First-principles data

When largely disordered Ca on an a-Al2O3 substrate, with 4.5 interfacial O atoms per nm² is calculated with r2SCAN (remark: a learned potential made the glass; this method failed its lab check), the effective work function is 3.127 eV.